First-principles data

HSE06 run on SiO₂/Si(001) stack compressed biaxially by 1.5%, Si atom (bonded to 1 H at 1.47 Å, 1 O at 1.65 Å and 2 Si at 2.28 to 2.31 Å; bonded to the added O; 1.2 Å into the Si from the interface) at interstitial O (charge 0; 0.1 Å into the Si from the interface) in a stack (remark: one small model of the interface) finished: intrinsic-atomic-orbital (IAO) charge of Si (ground state) = 0.71 e